PBE0-D3(BJ)/SMD//B3LYP-D4 run on aqueous cleavage of the Sn-O bond of Sn(OH)3-OGa(OH)2(H2O) (a cluster model of an oxide of In, Ga, Zn or Sn, such as IGZO or ITO) by HF, 3 further explicit waters, etchant at 1 mol/L, a path on which the metal first binds the new group (remark: this method missed its lab check; includes the metal's uptake of water; the metal may hold too few waters; forms with a further bridge, which can be much lower, were left out) finished: Gibbs energy of the reactant complex relative to the separated reactants (25 °C) = -57.1 kJ/mol, Gibbs energy of the first transition state relative to the separated reactants (Sn-F forms, 25 °C) = -18.8 kJ/mol, Gibbs energy of the intermediate relative to the separated reactants (with the bond whole and a new group other than water on the metal, 25 °C) = -84.2 kJ/mol, Gibbs energy of the second transition state relative to the separated reactants (Sn-O breaks, 25 °C) = -35.4 kJ/mol, Gibbs energy of the product complex relative to the separated reactants (25 °C) = -72.5 kJ/mol
rev-vdW-DF2 run on reaction CH3OH* → CH3* + OH* on Ni-terminated δ-Ni2Si(100) (axes b < a < c) (remark: not checked against measurements) finished: reaction energy (each species adsorbed separately) = -0.72 eV